DFT results

## Cs4HgP2 [R-3m], (11-20) surface, 12.2 Å film
SevenNet-l3i5 (machine-learned potential) results
surface energy: 0.07 J/m²

## TaCo2Ni [R-3m], (0001) surface, slab thickness = 18.5 Å
DFT-PBEsol results
surface energy: 3.17 J/m²

## Ca2RuH6 [Fm-3m], (111) surface, 4.1 Å film
DFT-PBEsol results
surface energy: 0.58 J/m²

## Cs2ScCoBr6 [P-3m1], (10-10) surface, slab thickness = 19.7 Å
DFT (LDA) results
remark: doubtful: it includes the strain energy of another functional's geometry
surface energy: 0.16 J/m²

## CsBC2F8 [P21/m], (010) surface, slab thickness = 7.5 Å
DFT-r2SCAN results
surface energy: 0.09 J/m²

## PoSe3 [Im-3m], (001) surface, 11.7 Å film
DFT-HSE06 results
remark: doubtful: it includes the strain energy of another functional's geometry
surface energy: 0.05 J/m²

## AuAsTe [P21/c], (100) surface, slab thickness = 12.3 Å
DFT (LDA) results
remark: doubtful: it includes the strain energy of another functional's geometry
surface energy: 0.57 J/m²

## LaAuGaAl2 [Imm2], (100) surface, slab thickness = 4.3 Å
DFT-r2SCAN results
surface energy: 1.22 J/m²

## LaCu2GaGe [P4/nmm], (100) surface, 8.4 Å film
mBEEF results
remark: doubtful: it includes the strain energy of another functional's geometry
surface energy: 1.30 J/m²

## ScTaGa [P4/nmm], (001) surface, slab thickness = 14.9 Å
PET-OMat-S (machine-learned potential) results
surface energy: 0.75 J/m²

## In2Ga2BAs5 [R3m], (11-20) surface, 6.0 Å film
DFT-r2SCAN results
surface energy: 0.44 J/m²

## Na6CdGe2 [C2/m], (010) surface, 7.8 Å film
r²SCAN+SOC results
surface energy: 0.49 J/m²